Calculated properties

Calculations on the GdGaO₃(001) [Pnma]/Mg₂Si(110) [Fm-3m] interface with r2SCAN+rVV10 with HSE06 band edges (remark: 4f levels left out) yield a valence band lineup (film measured from the substrate) of -3.71 eV and a conduction band lineup (film measured from the substrate) of 1.57 eV.

Calculations on Th₃Ge₂ in P4/mbm, No. 127 (partner: MgO(001), face: (0 0 1)) with r2SCAN+rVV10 yield a work of adhesion to the MgO(001) surface from r2SCAN with the rVV10 van der Waals correction of 0.74 J/m^2.

Calculations on the (331) surface of Zr2Ga3 in Fdd2 with r²SCAN yield a surface energy of 1.7 J/m^2.

Calculations on the GaN(10-10) [P6₃mc]/LiC(101) [Immm] interface with r2SCAN+rVV10 with HSE06 band edges yield a valence band lineup (film measured from the substrate) of 1.19 eV and a conduction band lineup (film measured from the substrate) of -0.251 eV.